* W₂Ag₂CuAl₃ intermetallic (P4mm), neutral Cu-on-Ag antisite (Cu_{Ag}), 32-atom cell, from the pure elements: MACE-MPA-0 (machine-learned potential) E_f -1.16 eV
* ordered GeHf₀.₅Ti₀.₅O₃(11-20) surface (R3m), 11.2 Å film: DFT (r2SCAN) EA 2.67 eV
* ordered Mg₀.₁₂₅Zn₀.₈₇₅O (I-42m): hybrid DFT (HSE06) calculated max. energy gap near EF 2.716 eV, calculated gap between the highest occupied and lowest unoccupied levels 2.716 eV
* TaNb₂W₂Mo intermetallic (Cmmm), (010)-oriented surface, 11.4 Å film: DFT (r2SCAN) surface energy per unit area 2.79 J m⁻²
* CaAg₃Ga₃ intermetallic (P2₁/m): DFT (PBEsol) minimum optical phonon frequency ω_min at the Γ point (imaginary modes negative) 37.60 cm-1
* MgPd₂Ga intermetallic (P4/mmm), neutral Ga-on-Mg antisite (Ga_{Mg}), 32-atom cell: hybrid DFT (HSE06) DOS within ~0.4 eV of EF 0.335 states/eV per atom
* Sc6P2As3Sb (C2/m): DFT (PBEsol) DOS within ~0.4 eV of EF 0.169 states/eV per atom, G_Hill 54.54 GPa, VRH Young's modulus 136.5 GPa, VRH Poisson's ratio 0.251, isotropic aggregate VP 5.910 km s⁻¹, transverse sound velocity vt of the polycrystalline aggregate 3.406 km s⁻¹
* Ag₃Cu₇ intermetallic (P4/mmm): PET-MAD-S 1.6 (machine-learned potential) G_Hill 29.20 GPa, VRH Young's modulus 80.87 GPa, elastic stiffness c11 145.9 GPa, elastic stiffness c12 90.56 GPa, elastic stiffness c13 115.2 GPa, elastic stiffness c33 120.9 GPa
* Ta5W4Zn (P4/mmm): hybrid DFT (HSE06) calculated energy gap 0.00 eV
* scandium indium nitride Sc₅InN₆ (P2/m), Mg substituting for Sc (Mg_{Sc}) (site 3 of 3), 1 in 10: DFT (PBEsol) calculated max. energy gap near EF 0.815 eV, calculated gap between the highest occupied and lowest unoccupied levels 0.000 eV
* La₄Pt₃Zn intermetallic (Pmm2), neutral Pt monovacancy (V_{Pt}) (site 3 of 3), 32-atom cell, from the pure elements: hybrid DFT (HSE06) (remark: doubtful: it includes the strain energy of another functional's geometry) E_f 2.96 eV
* Cs4Ca2Cl4IBr3 (Amm2): revTPSS (remark: doubtful: it includes the strain energy of another functional's geometry) ΔHf -2.17 eV/atom
* Rb2ZrCl6 (I4/m): hybrid DFT (HSE06) calculated energy gap 5.07 eV
* ordered Mg₀.₂₅Cd₀.₂₅Hg₀.₅Se (P3m1), neutral interstitial O (Oᵢ), 32-atom cell, from the pure elements: DFT (r2SCAN) E_f -0.83 eV
* CoCu₂Al intermetallic (C2/m), (010)-oriented surface, 4.0 Å film: DFT (r2SCAN) magnetic moment per atom 0.47 μ_B/atom
* Pd₈SbP₂(100) surface (C2/m), 3.5 Å film: PET-OMAD-S (machine-learned potential) surface energy per unit area 1.42 J m⁻²